{"compound": "amorphous InGaZnO4", "system": "In atom (bonded to 5 O; to 4 O without the defect; 2.68 Å from the defect) at interstitial H (charge -1; as a hydroxyl; nearest metals In at 2.6 Å, Zn at 2.6 Å, Ga at 2.7 Å, In at 2.7 Å and In at 2.7 Å)", "method": "r2SCAN", "remark": "not checked against measurements; a learned potential made the glass; metals trap two of the electrons, and in HSE06 such forms are almost never as stable as charge +1; without the cell's charged background, about 0.2 eV higher per unit of positive charge; with the core hole its sign may differ", "initial-state In 1s core-level binding energy shift relative to the In average in the defect-free film [eV]": 0.26, "initial-state indium 1s core-electron binding energy minus that of the same atom without the defect [eV]": -0.24}